[HSE] Al1 Rh2 Zn1 in #123: V/N = 13.2 Å³/atom